First-principles data

Task: estimate the r2SCAN meta-GGA result for magnesium azide (space group Fddd) (remark: doubtful).
Answer: orientationally averaged effective hole mass (harmonic average) 3.580 mₑ